Computed values

* BaAl2Te4 (100) surface [I422, No. 97], film thickness 12.7 Å: rev-vdW-DF2 (remark: doubtful: it includes the strain energy of another functional's geometry) surface energy 0.3 J/m²
* RuCoNiSi6 (100) surface [Imm2, No. 44], film thickness 3.8 Å: LDA (remark: doubtful: it includes the strain energy of another functional's geometry) surface energy 1.9 J/m²